bare Si(100), with buckled dimers (p(2×2)), one impact of a neutral 25 eV Kr atom, incident along the normal, aimed at a point 0.1 Å from the highest Si atom, on a line that passes 0.10 Å from Si at the top and 1.82 Å from Si 1.4 Å below the top, slab at 0 K; r²SCAN+rVV10 on r²SCAN geometries (remark: not checked against measurements; not converged with the k-mesh; one trajectory, not a mean); lasting energy change (of the relaxed slab and whatever left it, at rest, over the untouched slab and the free projectile): 3.77 eV